* CF₂ adsorbed on fluorinated wurtzite ZnO(0001), with 5.6 bridging F per nm², 0.92 intact molecules per nm²: r2SCAN+rVV10 (remark: the slab has an unscreened polarization field; a bond of the surface opens) shortest F(adsorbate)-Zn(surface) bond length 2.11 Å, shortest C(adsorbate)-Zn(surface) bond length 1.95 Å, shortest C(adsorbate)-O(surface) bond length 1.35 Å, largest adsorption-induced change in C-F bond length 0.145 Å